Simulation summary

Task: estimate the DFT-PBEsol result for Zr₂HfN₃ (I4/mmm, No. 139).
Answer: a-axis lattice constant 3.206 Å, lattice parameter c 13.60 Å, calculated density 9.572 g/cm³, mean nearest-neighbour distance 2.238 Å, minimum distance from Hf to its nearest neighbors 2.208 Å and first-shell Hf bond distance (max.) 2.267 Å

Q: What does DFT (r2SCAN) give for Sn₄CuAu₃ (C2/m, No. 12)?
A: The a-axis lattice constant is 13.15 Å, the length of lattice vector b is 4.336 Å, the lattice parameter c is 7.438 Å, the calculated density is 10.71 g/cm³, the mean nearest-neighbour distance is 2.731 Å and the β (conventional cell) is 124.3 °.

Task: estimate the DFT-PBEsol result for Si₂GeO₆ (C222, No. 21) (+1.6% biaxial strain in the (001) plane).
Answer: a-axis lattice constant 5.225 Å, length of lattice vector b 9.192 Å, lattice parameter c 5.554 Å, calculated density 2.799 g/cm³, mean nearest-neighbour distance 1.634 Å and minimum distance from Ge to its nearest neighbors 1.735 Å

Q: What does DFT-PBE give for Sn₂Mg₃Se₂Te₃ (I4mm, No. 107) (at 2 GPa)?
A: The a-axis lattice constant is 4.215 Å, the lattice parameter c is 29.57 Å, the calculated density is 5.381 g/cm³, the mean nearest-neighbour distance is 2.850 Å and the average Mg-site bond length (6 nearest neighbors) is 2.962 Å.

Q: What does DFT-PBE give for Pb2SnHfO6 (R3m)?
A: The a-axis lattice constant is 5.862 Å, the lattice parameter c is 14.57 Å, the calculated density is 9.276 g/cm³, the mean nearest-neighbour distance is 2.138 Å, the minimum distance from O to its nearest neighbors is 2.039 Å and the first-shell O bond distance (max.) is 2.141 Å.

Q: What does DFT-PBE give for NiCoMo₂P₂ (P6̄2m, No. 189) (at 6 GPa)?
A: The a-axis lattice constant is 5.767 Å, the lattice parameter c is 7.494 Å, the calculated density is 8.572 g/cm³, the mean nearest-neighbour distance is 2.271 Å, the minimum distance from Ni to its nearest neighbors is 2.200 Å and the first-shell Ni bond distance (max.) is 2.800 Å.

Task: estimate the PBE+U result for NiMnLi₂O₄ (Imma, No. 74).
Answer: a-axis lattice constant 5.801 Å, length of lattice vector b 5.908 Å and lattice parameter c 8.303 Å

Q: What does DFT-PBE give for InAlAsSb (R3m) (-1.5% uniaxial strain along [0001])?
A: The a-axis lattice constant is 4.410 Å, the lattice parameter c is 21.09 Å, the calculated density is 4.748 g/cm³, the mean nearest-neighbour distance is 2.576 Å, the minimum distance from Sb to its nearest neighbors is 2.689 Å and the first-shell Sb bond distance (max.) is 2.844 Å.

Q: What does DFT-PBE give for AlGaIn₂O₆ (P6̄m2, No. 187) (-1.5% biaxial strain in the (11-20) plane)?
A: The a-axis lattice constant is 3.305 Å, the lattice parameter c is 11.94 Å, the calculated density is 6.118 g/cm³, the mean nearest-neighbour distance is 1.965 Å, the minimum distance from In to its nearest neighbors is 2.182 Å and the first-shell In bond distance (max.) is 2.206 Å.

Q: What does DFT-PBEsol give for WMoSi4 (P2)?
A: The a-axis lattice constant is 4.572 Å, the length of lattice vector b is 7.923 Å, the lattice parameter c is 6.584 Å, the calculated density is 8.191 g/cm³, the mean nearest-neighbour distance is 2.554 Å and the β (conventional cell) is 90.01 °.

Task: estimate the rev-vdW-DF2 result for Mo₂WNbS₈ (Pmm2, No. 25).
Answer: a-axis lattice constant 3.211 Å, length of lattice vector b 12.18 Å, lattice parameter c 5.564 Å, calculated density 5.535 g/cm³, mean nearest-neighbour distance 2.419 Å and minimum distance from Nb to its nearest neighbors 2.443 Å

Q: What does DFT (r2SCAN) give for SnBiSbSe4 (R3m) (+2% uniaxial strain along [0001])?
A: The a-axis lattice constant is 4.069 Å, the lattice parameter c is 40.35 Å, the calculated density is 6.591 g/cm³, the mean nearest-neighbour distance is 2.830 Å, the minimum distance from Se to its nearest neighbors is 2.788 Å and the first-shell Se bond distance (max.) is 3.577 Å.